| Crystal | Space group | System | Theory | Remark | WF [eV] |
|---|---|---|---|---|---|
| tetragonal Ba$_2$MnO$_4$ (100) | I4/mmm | d$_{slab}$ = 9.8 Å | HSE03 | not the ground state | 3.75 |
| monoclinic In$_6$Ga$_2$Bi (110) | C2/m | d$_{slab}$ = 8.5 Å | WC | - | 3.81 |
| tetragonal Ta$_8$Ag (110) | I4/mmm | d$_{slab}$ = 13.6 Å | HSE | - | 4.86 |
| cubic YbGa (110) | Pm$\bar{3}$m | d$_{slab}$ = 7.5 Å | r²SCAN | - | 3.66 |
| Hf2InN | R3m | (11-20) surface, 4.8 Å film | r2SCAN+SOC | - | 3.69 |
| hexagonal LaIrSn (10$\bar{1}$0) | P$\bar{6}$2m | d$_{slab}$ = 12.9 Å | SG4 | - | 2.69 |
| rhombohedral Ta$_2$Mo$_3$ (0001) | R$\bar{3}$m | d$_{slab}$ = 13.9 Å | AM05 | - | 3.40 |
| tetragonal MoNiCu$_2$ (110) | P4mm | d$_{slab}$ = 9.1 Å | HSE | - | 4.25 |
| LaSnO | - | thin (100)-oriented layer, roughly 10 angstroms thick, using the ordered phase's crystallographic axes, outermost lanthanum atoms replaced by gadolinium | HSE | doubtful | 3.15 |
| orthorhombic TiRu$_6$Al$_5$ (010) | Cmmm | d$_{slab}$ = 12.7 Å | optPBE-vdW | - | 4.86 |
| tetragonal MgHf$_2$Zr (110) | P4mm | d$_{slab}$ = 6.6 Å | r2SCAN+SOC | - | 3.71 |
| V4W3 | I4/mmm | (101) surface, 9.1 Å film | HSE | - | 3.97 |
| Ti$_2$GaC MAX phase (10$\bar{1}$0) | P6$_3$/mmc | d$_{slab}$ = 13.2 Å | r²SCAN | - | 3.82 |
| trigonal BaInGe (11$\bar{2}$0) | P3m1 | d$_{slab}$ = 6.8 Å | GGA-PBEsol | - | 3.34 |
| hexagonal Sr$_2$Au$_3$Ga$_6$ (10$\bar{1}$0) | P$\bar{6}$2m | d$_{slab}$ = 13.6 Å | HISS | - | 3.38 |
| HfTiAsP | P-3m1 | (11-20) surface, 5.4 Å film | HSE | - | 4.15 |
| RuN2 | Pnnm | (100) surface, 6.1 Å film | TM | - | 4.73 |
| tetragonal Hf$_3$P (100) | I$\bar{4}$ | d$_{slab}$ = 10.6 Å | GGA-PBEsol | - | 3.55 |
| Ti4InSiC2 | P-6m2 | (11-20) surface, 6.1 Å film | vdW-DF2 | - | 3.80 |
| monoclinic FePd$_2$Ni$_6$ (100) | C2/m | d$_{slab}$ = 10.2 Å | MS-PBEl | - | 4.36 |
| tetragonal Ca$_5$Zn$_4$Ge (110) | P4/mmm | d$_{slab}$ = 10.1 Å | r2SCAN+SOC | - | 3.13 |
| tetragonal UCuC$_2$ (100) | P4/nmm | d$_{slab}$ = 3.5 Å | PBEsol+SOC | - | 3.21 |
| tetragonal Nb$_8$Ni (110) | I4/mmm | d$_{slab}$ = 13.5 Å | r2SCAN+rVV10 | - | 4.76 |
| LaNiGe3 | I4mm | (100) surface, 6.6 Å film | r²SCAN | - | 3.92 |
| ScNi | - | thin (110)-oriented layer, about 9 Å thick, with copper in place of the outermost nickel | LDA | - | 3.62 |
| V$_8$Pt | - | thin (101)-oriented layer, t$_{film}$ ≈ 11 Å, surface ∥ parent {310}_cubic, outermost V → Ta | r²SCAN | - | 3.83 |
| tetragonal CaLa$_2$O$_2$ (100) | I4/mmm | d$_{slab}$ = 8.2 Å | HSE | - | 2.47 |
| trigonal RhPt$_2$Ga$_2$ (10$\bar{1}$0) | P$\bar{3}$m1 | d$_{slab}$ = 10.7 Å | HSE12 | doubtful | 4.53 |
| NbAu | Cmme | (100) surface, 7.2 Å film | r²SCAN | - | 4.41 |
| WTi2O6 | P-31m | (10-10) surface, 4.3 Å film | r²SCAN | - | 3.07 |
| ScRu2Bi | Fm-3m | (110) surface, 6.8 Å film | HSE | - | 3.95 |
| rhombohedral Ni$_3$Ag$_3$Sn$_2$ (11$\bar{2}$0) | R$\bar{3}$m | d$_{slab}$ = 6.5 Å | r²SCAN | - | 4.60 |